Computed values

r²SCAN gives the Si vacancy on Si/W-terminated C11b WSi2(110) (ideal cut) (remark: this method missed its lab check on pure metals' adatoms; this ideal face wouldn't be stable in equilibrium; may not be converged with the cell's size) an activation energy for diffusion along [-110] (formation + migration), stoichiometric crystal at 300 °C of 2.09 eV and an E_f + E_m, diffusion ⊥ [-110], stoichiometric, 300 °C of 2.09 eV.